Computed values

Formula	System	Theory	Remark	Result
single gas-phase pair of neutral K and Ge atoms	lowest state found, impact parameter b = 0, vs. E<sub>cm</sub>	scalar-relativistic Hartree-Fock	not checked against measurements	distance of closest approach r<sub>0</sub> at E = 1000 eV 0.523 Å; distance of closest approach r<sub>0</sub> at E = 3000 eV 0.3516 Å
an isolated pair of neutral Cl and Xe atoms	lowest electronic state found, head-on collision, by centre-of-mass energy	scalar-relativistic Hartree-Fock	not checked against measurements	distance of closest approach r<sub>0</sub> at E = 1 eV 2.564 Å; distance of closest approach r<sub>0</sub> at E = 3 eV 2.194 Å; distance of closest approach r<sub>0</sub> at E = 10 eV 1.819 Å; distance of closest approach r<sub>0</sub> at E = 30 eV 1.492 Å; distance of closest approach r<sub>0</sub> at E = 100 eV 1.165 Å; distance of closest approach r<sub>0</sub> at E = 300 eV 0.862 Å
single gas-phase pair of neutral B and Sn atoms	lowest state found, impact parameter b = 0, vs. E<sub>cm</sub>	scalar-relativistic r2SCAN	not checked against measurements	distance of closest approach r<sub>0</sub> at E = 1000 eV 0.3989 Å; distance of closest approach r<sub>0</sub> at E = 3000 eV 0.2527 Å
an isolated pair of neutral Rb and Ru atoms	lowest electronic state found, head-on collision, by centre-of-mass energy	scalar-relativistic Hartree-Fock	not checked against measurements	distance of closest approach r<sub>0</sub> at E = 1000 eV 0.655 Å; distance of closest approach r<sub>0</sub> at E = 3000 eV 0.4672 Å
single gas-phase pair of neutral Nb and Hg atoms	lowest state found, impact parameter b = 0, vs. E<sub>cm</sub>	scalar-relativistic ωB97M-V	not checked against measurements	distance of closest approach r<sub>0</sub> at E = 1 eV 2.297 Å; distance of closest approach r<sub>0</sub> at E = 3 eV 2.093 Å; distance of closest approach r<sub>0</sub> at E = 10 eV 1.813 Å; distance of closest approach r<sub>0</sub> at E = 30 eV 1.531 Å; distance of closest approach r<sub>0</sub> at E = 100 eV 1.228 Å; distance of closest approach r<sub>0</sub> at E = 300 eV 0.978 Å
an isolated pair of neutral Al and Br atoms	lowest electronic state found, head-on collision, by centre-of-mass energy	scalar-relativistic CCSD(T)	not checked against measurements	distance of closest approach r<sub>0</sub> at E = 1 eV 1.674 Å; distance of closest approach r<sub>0</sub> at E = 3 eV 1.611 Å; distance of closest approach r<sub>0</sub> at E = 10 eV 1.466 Å; distance of closest approach r<sub>0</sub> at E = 30 eV 1.255 Å; distance of closest approach r<sub>0</sub> at E = 100 eV 0.955 Å; distance of closest approach r<sub>0</sub> at E = 300 eV 0.709 Å
single gas-phase pair of neutral Xe and Re atoms	lowest state found, impact parameter b = 0, vs. E<sub>cm</sub>	scalar-relativistic r2SCAN	not checked against measurements	distance of closest approach r<sub>0</sub> at E = 300 eV 1.019 Å; distance of closest approach r<sub>0</sub> at E = 1000 eV 0.760 Å; distance of closest approach r<sub>0</sub> at E = 3000 eV 0.559 Å
single gas-phase pair of neutral Ni and Tc atoms	lowest state found, impact parameter b = 0, vs. E<sub>cm</sub>	scalar-relativistic Hartree-Fock	not checked against measurements	distance of closest approach r<sub>0</sub> at E = 10 eV 1.640 Å; distance of closest approach r<sub>0</sub> at E = 30 eV 1.312 Å; distance of closest approach r<sub>0</sub> at E = 100 eV 1.028 Å; distance of closest approach r<sub>0</sub> at E = 300 eV 0.807 Å; distance of closest approach r<sub>0</sub> at E = 1000 eV 0.603 Å; distance of closest approach r<sub>0</sub> at E = 3000 eV 0.4269 Å
an isolated pair of neutral N and Mo atoms	lowest electronic state found, head-on collision, by centre-of-mass energy	scalar-relativistic CCSD(T)	not checked against measurements	distance of closest approach r<sub>0</sub> at E = 1 eV 1.280 Å; distance of closest approach r<sub>0</sub> at E = 3 eV 1.242 Å; distance of closest approach r<sub>0</sub> at E = 10 eV 1.149 Å; distance of closest approach r<sub>0</sub> at E = 30 eV 1.009 Å; distance of closest approach r<sub>0</sub> at E = 100 eV 0.818 Å; distance of closest approach r<sub>0</sub> at E = 300 eV 0.628 Å
single gas-phase pair of neutral N and Nb atoms	lowest state found, impact parameter b = 0, vs. E<sub>cm</sub>	scalar-relativistic LDA	not checked against measurements	distance of closest approach r<sub>0</sub> at E = 1000 eV 0.4167 Å; distance of closest approach r<sub>0</sub> at E = 3000 eV 0.2699 Å
single gas-phase pair of neutral As and Pb atoms	lowest state found, impact parameter b = 0, vs. E<sub>cm</sub>	scalar-relativistic MP2	not checked against measurements; lacks spin-orbit coupling, which matters here	distance of closest approach r<sub>0</sub> at E = 1 eV 1.921 Å; distance of closest approach r<sub>0</sub> at E = 3 eV 1.837 Å; distance of closest approach r<sub>0</sub> at E = 10 eV 1.665 Å; distance of closest approach r<sub>0</sub> at E = 30 eV 1.447 Å; distance of closest approach r<sub>0</sub> at E = 100 eV 1.179 Å
single gas-phase pair of neutral Be and Mg atoms	lowest state found, impact parameter b = 0, vs. E<sub>cm</sub>	scalar-relativistic r2SCAN	not checked against measurements	distance of closest approach r<sub>0</sub> at E = 1 eV 2.036 Å; distance of closest approach r<sub>0</sub> at E = 3 eV 1.703 Å; distance of closest approach r<sub>0</sub> at E = 10 eV 1.262 Å; distance of closest approach r<sub>0</sub> at E = 30 eV 0.879 Å; distance of closest approach r<sub>0</sub> at E = 100 eV 0.603 Å; distance of closest approach r<sub>0</sub> at E = 300 eV 0.4044 Å